Calculated properties

- CrMoO6V2 (#146): r2SCAN+U shear modulus 87.1 GPa, modulus of elasticity in tension 231 GPa, Poisson ratio 0.32, crystallographic density Dx 5.48 g/cm3, bulk modulus 218 GPa, A^U 0.20